Calculated properties

| Formula | Symmetry | System | Functional | Surface energy γ [J m-2] |
|---|---|---|---|---|
| Sc2OsZn | Fm-3m, cubic | (110) surface plane | r2SCAN+rVV10 | 1.92 |
| Fe3Pd5 | Cmmm | (111) surface | DFT (r2SCAN) | 1.78 |
| Pb3GeO8 | Immm, orthorhombic | (010) surface plane | DFT (r2SCAN) | 0.85 |
| V2B | I4/mcm, tetragonal | (001) surface plane | DFT (r2SCAN) | 3.45 |
| β-SnS | Cmcm | (111) surface | r2SCAN+rVV10 | 0.33 |
| PrPd2Ga3 | P6/mmm, hexagonal | (11-20) surface plane | DFT (r2SCAN) | 1.20 |
| LaY5Cu4 | P4/mmm, tetragonal | (001) surface plane | DFT (r2SCAN) | 0.86 |
| CdInSbTe | Pmn21, orthorhombic | (100) surface plane | DFT (r2SCAN) | 0.36 |